Crystal; Symmetry; Functional; Minimum optical phonon frequency ω_min at the Γ point (imaginary modes negative) [cm⁻¹]
Ga2Ru2LuB; P4/mmm, No. 123; SevenNet-l3i5 (machine-learned potential); -43.76